Simulation summary

[DFT-r2SCAN] cobalt oxyfluoride (space group Pmn21, No. 31): rigidity modulus = 67 GPa, elastic modulus (E) = 177 GPa
[r2SCAN+rVV10] rutile-type zirconia (space group P42/mnm, No. 136): rigidity modulus = 99 GPa, elastic modulus (E) = 257 GPa [experimental value: ZrO2 (monoclinic, P21/c): shear modulus = 97 GPa (polycrystal, extrapolated to zero porosity); ZrO2 (phase not stated): Young's modulus = 200 GPa]
[DFT-r2SCAN] Nb3Mn2C (space group P4132, No. 213): rigidity modulus = 97 GPa, elastic modulus (E) = 245 GPa
[r2SCAN+U] Ba2Mn2Fe7GaO16 (space group P2): rigidity modulus = 46 GPa, elastic modulus (E) = 122 GPa